Computed values

According to collision-limit rate theory on PW6B95-D3(BJ)//ωB97X-D3(BJ), the homogeneous gas reaction in which Si(OCH3)4 and AlCl3 swap ligands to yield SiCl(OCH3)3 and Al(CH3O)Cl2 (remark: not checked against measurements; no saddle was found, and the real rate may be far lower; the pair may be trapped as a complex) has an upper limit to log₁₀ k at 100 °C (high-pressure limit, k in cm³ molecule⁻¹ s⁻¹) of -12.0, an upper limit to log₁₀ k at 200 °C (high-pressure limit, k in cm³ molecule⁻¹ s⁻¹) of -11.2, an upper limit to log₁₀ k at 300 °C (high-pressure limit, k in cm³ molecule⁻¹ s⁻¹) of -10.7 and an upper limit to log₁₀ k at 400 °C (high-pressure limit, k in cm³ molecule⁻¹ s⁻¹) of -10.4.